Computed values

| Crystal | Space group | Case | Functional | Remark | Lattice thermal conductivity at 300 K with defect scattering from force-constant changes only [W/(m·K)] |
|---|---|---|---|---|---|
| 3C-CSi | F$\bar{4}$3m | Sr incorporated on the C sublattice, q = +4, defect density 1×10²⁰ cm⁻³, without phonon-carrier scattering | HSE06 (partly with r2SCAN force constants) + T-matrix and Boltzmann transport | the same calculation in r2SCAN missed its lab check on dopants that give free carriers; the defect's scattering is probably a little low; from a small supercell, whose images affect the defect strongly; rough, as an atom is too loosely held to be harmonic | 187 |